First-principles data

compound; space group; case; theory; remark; mean distance from the Hf site to its first shell of neighbours [Å]
Al4CoHf2; Cm, #8; constrained to the Ti2CoAl4 lattice; r²SCAN; doubtful: the result may have an error that comes from the set-up or the analysis; 2.862
HfWO5; Cm; -; r²SCAN; -; 1.962